First-principles data

With HSE12s, we obtain for MgLaSn in P4/nmm an average DOS within approximately ±0.4 eV of the Fermi level of 0.634 states/eV per atom.
Calculations on the (100) surface of Cs2HfCl4Br2 in C2/m (19.1 Å film) with TM (remark: doubtful: it includes the strain energy of another functional's geometry) yield an E_surf of 0.14 J/m2.